1. Cd2Ge2As3P in C2, Sb on Ge's site: r2SCAN+rVV10 with HSE06 band edges trap level Et − Ev (+/0) 0.81 eV, trap depth Ec − Et (+/0) 0.00 eV
2. Au2MnAl in Fm-3m, (100) surface, ending in MnAl over 2 Au: r2SCAN meta-GGA workfunction 3.89 eV